Calculated properties

Within PBEsol, Si$_{Ge}$ in BaNi$_2$Ge [No. 194] (on 1 of 8 sublattice sites) is found to have a density of states within about 0.4 eV of the Fermi level of 0.708 states/eV per atom.
The (100) surface plane of RuRh$_3$ [No. 139] (d$_{slab}$ = 7.5 Å) was studied in r2SCAN+rVV10, where its work function equals 5.18 eV.
Within r²SCAN, the (010) surface plane of GeO$_2$ [No. 9] (d$_{slab}$ = 4.5 Å) is found to have an ionization potential of 8.65 eV.
Within mBEEF, the (101) surface of U2N2Te [I4/mmm] (11.0 Å film) is found to have a net magnetic moment of 0.80 μB per atom.
A (100) film of Sc$_5$SbSe$_5$ (around 12 Å in thickness, indices relative to the ordered structure's axes, outermost Sc exchanged for Al) was studied in PBEsol, where its density of states within about 0.2 eV of the Fermi level equals 0.260 states/eV per atom.
Bi$_{Sn}$ in TiCoCuSn [No. 216] (on 1 of 8 sublattice sites) was studied in GAM, where its net spin moment of the cell equals 1 μB and its largest spin moment on one atom equals 0.514 μB.
Within r2SCAN+SOC, Li$_2$MgIn [No. 225] is found to have a calculated band gap of 0.00 eV.
Ni3Si4 [R-3m] was studied in HSE06, where its density of states within about 0.4 eV of the Fermi level equals 0.241 states/eV per atom.